Simulation summary

Ni3Ga2Al in P-3m1, No. 164; r2SCAN meta-GGA; ε_2^inter(3 eV) 9.0; ε_2^inter(5 eV) 7.1
Ca2Au3Si in Pmm2, No. 25; r2SCAN meta-GGA; ε_2^inter(3 eV) 7.2; ε_2^inter(5 eV) 5.4
Sn6SbTe3S2 in C2/m; r²SCAN+rVV10; ε_2^inter(3 eV) 16; ε_2^inter(5 eV) 3.7
Ca2Au2GaAl3 in Cm; r2SCAN meta-GGA; ε_2^inter(0.5 eV) 37; ε_2^inter(0.75 eV) 29; ε_2^inter(1 eV) 18; ε_2^inter(1.25 eV) 18; ε_2^inter(1.5 eV) 19; ε_2^inter(2 eV) 23
NbPd9Zn2 in P4/mmm; r2SCAN meta-GGA; ε_2^inter(0.5 eV) 63; ε_2^inter(0.75 eV) 45; ε_2^inter(1 eV) 36; ε_2^inter(1.25 eV) 31; ε_2^inter(1.5 eV) 37; ε_2^inter(2 eV) 36
Ta2Fe3Al in P6_3/mmc, No. 194; r2SCAN meta-GGA; ε_2^inter(0.5 eV) 86; ε_2^inter(0.75 eV) 65; ε_2^inter(1 eV) 54; ε_2^inter(1.25 eV) 41; ε_2^inter(1.5 eV) 34; ε_2^inter(2 eV) 25
Ba3Al2SnGe in Imm2, No. 44; r2SCAN meta-GGA; ε_2^inter(0.5 eV) 4.9; ε_2^inter(0.75 eV) 8.4; ε_2^inter(1 eV) 10; ε_2^inter(1.25 eV) 11; ε_2^inter(1.5 eV) 12; ε_2^inter(2 eV) 13
V6CrSi in Pm-3, No. 200; r2SCAN meta-GGA; ε_2^inter(0.5 eV) 123; ε_2^inter(0.75 eV) 94; ε_2^inter(1 eV) 77; ε_2^inter(1.25 eV) 52; ε_2^inter(1.5 eV) 46; ε_2^inter(2 eV) 30
Rh2FeAl in P4/mmm; r2SCAN meta-GGA; ε_2^inter(3 eV) 22; ε_2^inter(5 eV) 6.0
SrMg2Zn2Ge2 in R-3m, No. 166; r2SCAN meta-GGA; ε_2^inter(3 eV) 23; ε_2^inter(5 eV) 4.9
La2Pd5Au12 in R-3m, No. 166; r2SCAN meta-GGA; ε_2^inter(3 eV) 12; ε_2^inter(5 eV) 5.8
Pd3CuAg2 in P-3m1, No. 164; r2SCAN meta-GGA; ε_2^inter(3 eV) 9.7; ε_2^inter(5 eV) 5.0
Nb2Ru3Sn in Cmmm, No. 65; r2SCAN meta-GGA; ε_2^inter(0.5 eV) 33; ε_2^inter(0.75 eV) 22; ε_2^inter(1 eV) 17; ε_2^inter(1.25 eV) 18; ε_2^inter(1.5 eV) 23; ε_2^inter(2 eV) 38
Au4Zn3 in I4/mmm, No. 139; r2SCAN meta-GGA; ε_2^inter(0.5 eV) 104; ε_2^inter(0.75 eV) 64; ε_2^inter(1 eV) 42; ε_2^inter(1.25 eV) 29; ε_2^inter(1.5 eV) 16; ε_2^inter(2 eV) 7.4
Y2Pt4GeSi3 in P-4m2, No. 115; r2SCAN meta-GGA; ε_2^inter(0.5 eV) 44; ε_2^inter(0.75 eV) 26; ε_2^inter(1 eV) 22; ε_2^inter(1.25 eV) 24; ε_2^inter(1.5 eV) 17; ε_2^inter(2 eV) 12
Pd6SnSbTe in I4mm, No. 107; r2SCAN meta-GGA; ε_2^inter(0.5 eV) 67; ε_2^inter(0.75 eV) 48; ε_2^inter(1 eV) 50; ε_2^inter(1.25 eV) 42; ε_2^inter(1.5 eV) 38; ε_2^inter(2 eV) 19
Sc4C2F3 in P-3m1; r²SCAN+rVV10; ε_2^inter(3 eV) 4.8; ε_2^inter(5 eV) 5.6
Ca2RhPdSn4 in Amm2, No. 38; r2SCAN meta-GGA; ε_2^inter(3 eV) 13; ε_2^inter(5 eV) 7.5
HgTl in Pm-3m, No. 221; r2SCAN meta-GGA; ε_2^inter(0.5 eV) 41; ε_2^inter(0.75 eV) 11; ε_2^inter(1 eV) 4.2; ε_2^inter(1.25 eV) 3.1; ε_2^inter(1.5 eV) 3.5; ε_2^inter(2 eV) 3.5
Ca2Ir2GaGe3 in Cm; r2SCAN meta-GGA; ε_2^inter(0.5 eV) 43; ε_2^inter(0.75 eV) 33; ε_2^inter(1 eV) 27; ε_2^inter(1.25 eV) 22; ε_2^inter(1.5 eV) 19; ε_2^inter(2 eV) 13
Nb4GaGe in P4/mcc, No. 124; r2SCAN meta-GGA; ε_2^inter(0.5 eV) 52; ε_2^inter(0.75 eV) 46; ε_2^inter(1 eV) 34; ε_2^inter(1.25 eV) 33; ε_2^inter(1.5 eV) 31; ε_2^inter(2 eV) 24
Sr4Ta3O10 in I4/mmm, No. 139; r2SCAN meta-GGA; ε_2^inter(0.5 eV) 13; ε_2^inter(0.75 eV) 23; ε_2^inter(1 eV) 7.0; ε_2^inter(1.25 eV) 1.6; ε_2^inter(1.5 eV) 0.45; ε_2^inter(2 eV) 0.78
La5Sn3O in P6_3/mcm, No. 193; r2SCAN meta-GGA; ε_2^inter(0.5 eV) 29; ε_2^inter(0.75 eV) 25; ε_2^inter(1 eV) 21; ε_2^inter(1.25 eV) 17; ε_2^inter(1.5 eV) 14; ε_2^inter(2 eV) 15
Y6P2TeS3 in C2/m, No. 12; r2SCAN meta-GGA; ε_2^inter(0.5 eV) 67; ε_2^inter(0.75 eV) 32; ε_2^inter(1 eV) 12; ε_2^inter(1.25 eV) 5.9; ε_2^inter(1.5 eV) 4.5; ε_2^inter(2 eV) 2.7